Si-Ge bond oxidation in an aqueous medium with HO₂⁻ as the oxidant (SiGe represented by a Si(SiH₃)₂(OH)-GeH₃ cluster), with 3 extra water molecules treated explicitly, 1 mol L⁻¹ etchant, oxidation via a multistep mechanism
functional: ωB97M-V/C-PCM//B3LYP-D4
remark: this method missed its lab check; in ωB97M-V/SMD it lies below a neighboring minimum, so is no barrier from that side
G(TS1) − G(separated reactants) for Si–O formation at 25 °C: 11.3 kJ mol⁻¹

amorphous In-Ga-Zn oxide (In:Ga:Zn = 2:1:1), O atom (bonded to 2 In and 1 Zn; 3.39 Å from the defect) (the higher in coupling of 2 such) at an O vacancy (charge +2; the missing O was bonded to 4 In; nearest metals In at 2.1 Å, In at 2.2 Å, In at 2.6 Å, In at 2.9 Å and In at 3.5 Å)
functional: HSE06 on r²SCAN geometries
remark: such values missed their lab check; a learned potential made the glass
¹⁷O C_Q: 5.90 MHz